First-principles data

crystal, space group, case, functional, average volume per atom [Å³/atom]
MoVF6, R-3, uniaxial [11-20] strain of +0.75%, MACE-MPA-0 (machine-learned potential), 14.4
In2CdTi2Zr, I4/mmm, -, PET-OMat-S (machine-learned potential), 20.1
AlB2, P6/mmm, -, HISS, 8.3
Bi2Lu5LaO6, Cm, -, HSE, 18.5